crystal & space group & case & theory & remark & result & measured \\
\hline
CaAg3In & I4mm & (100) surface, 4.1 Å film & N12 & doubtful & N(E) within ~0.2 eV of E$_F$ 0.480 states/eV per atom & - \\
NiCo$_3$Mn$_4$ & I4/mmm & (100) facet, 6.0 Å film & HSE12 & - & N(E) within ~0.2 eV of E$_F$ 0.226 states/eV per atom; largest single-site spin moment (m$_{max}$) 4.044 μB & - \\
ordered Hf$_{0.75}$Ti$_{0.25}$Al$_2$ & R3m & - & DFT-LDA & - & N(E) within ~0.4 eV of E$_F$ 0.421 states/eV per atom & - \\
Pt$_2$MgSrSi$_2$ & P$\bar{3}$m1 & neutral Mg interstitial ($\mathrm{Mg_{i}}$), 54-atom cell, from the pure elements & PET-OMAD-S (machine-learned potential) & - & formation energy 1.97 eV & - \\
PbCuYS$_3$ & Pnma & Sn-for-Pb substitution ($\mathrm{Sn_{Pb}}$), 1 in 8 & DFT (PBEsol) & - & ΔE$_{sub}$ 0.32 eV & - \\
MgNiP & P4/nmm & (100) surface, 9.4 Å film & hybrid DFT (HSE06) & - & work function φ 4.17 eV & - \\
MnPt2Al & P4/mmm & (110) surface, 4.0 Å film & DFT-LDA & not the ground state; doubtful: it includes the strain energy of another functional's geometry & surface energy γ 2.21 J m⁻² & - \\
orthorhombic barium titanium oxide & - & - & HISS & - & theoretical widest band gap in the vicinity of the Fermi level 4.573 eV; theoretical E$_{gap}$ (HOMO-LUMO) 4.573 eV & BaTiO3 (P4mm): band gap 3.3 eV (n-type) \\
PdPt$_5$Se$_{12}$ & C2/m & As-for-Se substitution ($\mathrm{As_{Se}}$) (site 4 of 4), 1 in 24 & r2SCAN+rVV10+SOC & doubtful: it includes the strain energy of another functional's geometry & ΔE$_{sub}$ 0.46 eV & - \\
SnAlS$_2$ & R$\bar{3}$m & - & DFT (PBEsol) & - & formation energy -0.80 eV atom⁻¹ & - \\
Fe$_2$Mn$_2$ScLuC$_4$ & C2 & - & MACE-MPA-0 (machine-learned potential) & - & formation energy -0.35 eV atom⁻¹ & - \\
B4P2AsSb & Cm & S substituting for As, 1 in 4 & DFT (r2SCAN) & - & ΔE$_{sub}$ 1.31 eV & - \\